DFT results

PbLiCsSe2, (001)-oriented slab, film thickness ~10 Å, plane indexed on the ordered lattice, Tl replacing the outermost Cs atoms
functional: HSE12
EA: 3.3 eV

Bi2NiF8, neutral fluorine vacancy (next to 2 Ni) in a sheet, 33 atoms per supercell
functional: r2SCAN meta-GGA
remark: doubtful
EA: 4.6 eV

CuSrAs (No. 187), (11-20) face, 4.2-Å-thick slab
functional: DFT-LDA
EA: 3.0 eV

GaInAs2 (No. 115), (100) face, 6.2-Å-thick slab
functional: AM05
EA: 4.5 eV

Rb2AsOF5 (No. 107), (100) face, 5.9-Å-thick slab
functional: N12
EA: 2.4 eV

Ge3SSeTe (No. 8), (010) face, 4.0-Å-thick slab
functional: HSEsol
EA: 3.8 eV

CdHg2Zn2Se5 (Imm2), (100) surface, 6.2 Å film
functional: GGA-PBEsol
EA: 4.3 eV

Hg2CdTe3 (No. 22), (110) face, 6.0-Å-thick slab
functional: GGA-PBEsol
EA: 4.4 eV

Al2In3As4Sb (No. 44), (010) face, 4.3-Å-thick slab
functional: r2SCAN+D3(BJ)
EA: 3.6 eV

Sr3SSe2 (No. 71), (010) face, 12.3-Å-thick slab
functional: r2SCAN meta-GGA
EA: 1.9 eV

W2MoS4Te2, neutral S vacancy (site 4 of 4) in a sheet, 27-atom cell
functional: HSEsol
remark: doubtful
EA: 3.7 eV

alpha-gallium sesquioxide, (0001) face, 6.7-Å-thick slab
functional: HSE06@PBE
EA: 3.5 eV
expt.: Ga2O3 (C2/m): electron affinity = 4 eV

GaInSSe (No. 31), (100) face, 5.8-Å-thick slab
functional: HSE06 hybrid DFT
EA: 4.8 eV

TaLa2LiO6 (No. 148), (11-20) face, 5.7-Å-thick slab
functional: r2SCAN meta-GGA
EA: 1.9 eV

In4Se3S (No. 6), 2D sheet, 2-layer stack
functional: SCAN+rVV10
remark: doubtful
EA: 4.5 eV

wolframite-type gallium orthotantalate, (010) face, 16.7-Å-thick slab
functional: GGA-PBEsol
EA: 4.3 eV